Computed values

According to RPBE, an individual Cu adatom on a one-atom-thick Rh overlayer lattice-matched to its Cu(111) substrate (remark: not checked against measurements; the program warned about an electronic state; the added element's arrangement is assumed) has a hopping diffusion barrier E_hop along the lowest-barrier direction of 0.078 eV.
According to r2SCAN+rVV10, an isolated Cu adatom on Ru(0001) whose top layer contains Pb at a fraction of 1/4 (remark: not checked against measurements; the slab's magnetism may be an artefact; the added element's arrangement is assumed) has a hopping diffusion barrier E_hop along the lowest-barrier direction of 0.641 eV and an E_exch, barrier for swapping with a top-layer atom of 1.174 eV.
According to r2SCAN+rVV10, a single Cu adatom on Ta(110) with Cu in a quarter of its top layer (remark: not checked against measurements; the added element's arrangement is assumed) has a hopping diffusion barrier E_hop along the lowest-barrier direction of 0.530 eV.
According to RPBE, a single Cu adatom on one layer of pseudomorphic Ag on Mo(110) (remark: not checked against measurements; the clean slab's structure differs between functionals; the added element's arrangement is assumed) has a hopping diffusion barrier E_hop along the lowest-barrier direction of 0.224 eV and an E_exch, barrier for swapping with a top-layer atom of 0.520 eV.
At the PBEsol level, an adsorbed Cu monomer on compressively strained Ir(111) (3%, biaxial) (remark: not checked against measurements) shows a hopping diffusion barrier E_hop along the lowest-barrier direction of 0.149 eV.
According to r2SCAN+rVV10, an individual Si atom on an uncovered AlN(10-10) substrate (remark: this method missed its lab check on barriers) has a hopping diffusion barrier E_hop along the lowest-barrier direction of 0.086 eV and a hopping barrier in the direction with the second-lowest diffusion barrier of 1.965 eV.
At the r2SCAN+rVV10 level, a single Co adatom on Pd(100) (remark: this method missed its lab check on barriers; the slab's magnetism may be an artefact) shows a hopping diffusion barrier E_hop along the lowest-barrier direction of 0.941 eV and an E_exch, barrier for swapping with a top-layer atom of 0.752 eV.
According to HSE06//r2SCAN+rVV10, a single platinum adatom on the hydrogen-terminated (111) surface of silicon (one hydrogen atom per top-layer atom) (remark: the same calculation in r2SCAN+rVV10 missed its lab check on barriers; it lies within the top layers, so is no ordinary adatom) has a hopping diffusion barrier E_hop along the lowest-barrier direction of 0.788 eV.
According to HSE06//r2SCAN+rVV10, an isolated chlorine adatom on the clean (0001) face of alpha-phase Al2O3 (remark: the same calculation in r2SCAN+rVV10 missed its lab check on barriers) has a hopping diffusion barrier E_hop along the lowest-barrier direction of 0.604 eV.
At the RPBE level, a single O atom adsorbed on Ti(0001) (remark: the same calculation in r2SCAN+rVV10 missed its lab check on barriers) shows a hopping diffusion barrier E_hop along the lowest-barrier direction of 0.642 eV.
According to RPBE, an isolated Ru adatom on W(110) whose top layer contains Bi at a fraction of 1/4 (remark: not checked against measurements; the adatom is metastable, as it's lower once it enters or rearranges the surface; it may sink or react before it hops; probably depends on the cell's size; the added element's arrangement is assumed) has a hopping diffusion barrier E_hop along the lowest-barrier direction of 1.270 eV and an E_exch, barrier for swapping with a top-layer atom of 0.219 eV.
According to r2SCAN+rVV10, a single Al adatom on Ag(111) (remark: this method missed its lab check on barriers) has a hopping diffusion barrier E_hop along the lowest-barrier direction of 0.065 eV.
According to PBEsol, a single H adatom on bare rutile TiO2(110) (remark: the same calculation in r2SCAN+rVV10 missed its lab check on barriers; depends on the slab's thickness) has a hopping diffusion barrier E_hop along the lowest-barrier direction of 0.944 eV and a hopping barrier in the direction with the second-lowest diffusion barrier of 2.022 eV.
At the r2SCAN+rVV10 level, a single Mo adatom on Co(0001) with Ga in a quarter of its top layer (remark: not checked against measurements; the added element's arrangement is assumed) shows a hopping diffusion barrier E_hop along the lowest-barrier direction of 0.448 eV and an E_exch, barrier for swapping with a top-layer atom of 1.099 eV.
According to r2SCAN+rVV10, O_1 on monolayer WSe2 (remark: this method missed its lab check on barriers; the saddle lies beneath the surface) has a hopping diffusion barrier E_hop along the lowest-barrier direction of 2.374 eV.
At the r2SCAN+rVV10 level, a lone niobium adatom on the graphene surface (remark: this method missed its lab check on barriers; functionals disagree on its spin) shows a hopping diffusion barrier E_hop along the lowest-barrier direction of 0.219 eV.